Calculated properties

4H-SiC (P63mc), started as P63mc; optB86b-vdW (remark: doubtful: it includes the strain energy of another functional's geometry); ΔH<sub>f</sub>: -0.29 eV atom⁻¹; vs experiment: formation enthalpy -66.6 kJ/mol (4H)